First-principles data

crystal  space group  observed  functional  remark  energy of formation [eV/atom]
Zr3Ti3Ga2P  P-62m  -  PET-OMat-S (machine-learned potential)  -  -0.74
Sr2Al3GaS4Se4  Pm  -  PBEsol+D3(BJ)  doubtful: it includes the strain energy of another functional's geometry  -1.32
ordered Cd$_{0.25}$Zn$_{0.75}$Se  No. 115  -  LDA  -  -0.64
La2CoRh2Ni  C2/m  -  MACE-MPA-0 (machine-learned potential)  -  -0.48
Y$_{2}$La$_{3}$Mg  No. 123  -  optB88-vdW  -  0.00
ordered SnS$_{0.5}$Se$_{0.5}$Te  No. 156  -  vdW-DF-cx  -  -0.27
PtRhWV  No. 47  -  RPA@r2SCAN  doubtful: it includes the strain energy of another functional's geometry  -0.37
ordered Hg$_{0.8}$Zn$_{0.2}$S$_{0.4}$Te$_{0.6}$  No. 160  -  PET-MAD-S 1.6 (machine-learned potential)  -  -0.26
WHfMoO6  P312  -  rMS-RPBEl  -  -2.04
IrInO4  I41md  -  PBEsol  -  -1.07
PtAgRbF$_{6}$  No. 149  -  PET-MAD-S 1.6+D3(BJ) (machine-learned potential)  -  -1.89
sulvanite-type VCu$_{3}$Te$_{4}$  -  -  HSE06  doubtful: it includes the strain energy of another functional's geometry  -0.36
GeSn2C3  P3m1  -  MACE-MPA-0 (machine-learned potential)  -  0.66
rock-salt HfC  Fm-3m  formation enthalpy = -219 kJ/mol (NaCl type)  RPA@r2SCAN  -  -1.04
Rb$_{3}$FrBr$_{4}$  No. 65  -  r2SCAN  -  -2.06
ordered In$_{2}$S$_{2}$Te$_{0.5}$Se$_{0.5}$  No. 12  -  r2SCAN  -  -0.59
CdCu$_{2}$SiS$_{2}$Se$_{2}$  No. 5  -  PBEsol  -  -0.46
AgNaS  No. 216  -  PBEsol  -  -0.54
GaAlP2  C2/m  -  SCAN  doubtful: it includes the strain energy of another functional's geometry  -0.39
KGeSb  No. 156  -  PBEsol  -  -0.24
Sc3GeTe2  Immm  -  PBEsol  -  -1.13
Mn$_{3}$Nb$_{2}$Ti  No. 123  -  HSE06  doubtful: it includes the strain energy of another functional's geometry  0.50
MgZr2Zn  P4mm  -  vdW-DF2  -  -0.12
AgSO4  I-4  -  RPA@r2SCAN  -  -0.90
RhYC$_{2}$  No. 38  -  SCAN+rVV10  doubtful: it includes the strain energy of another functional's geometry  -0.48
ordered Sc$_{0.5}$In$_{0.5}$N  No. 160  -  rSCAN  doubtful: it includes the strain energy of another functional's geometry  -1.00
TiZr$_{2}$S$_{3}$Se$_{3}$  No. 146  -  rVV10  -  -1.42
InGa2Al3Sb6  P3m1  -  HSE06  -  -0.25
Cu$_{2}$Ti$_{3}$  No. 139  -  r2SCAN  -  -0.08
ordered HgSn$_{0.5}$Ge$_{0.5}$AsP  No. 5  -  MS-B86bl  -  0.02
Cu$_{2}$NiTa  No. 123  -  rev-vdW-DF2  -  0.08
ordered Sr$_{0.5}$Ca$_{0.5}$HgSn  No. 156  -  PET-OMAD-S (machine-learned potential)  -  -0.63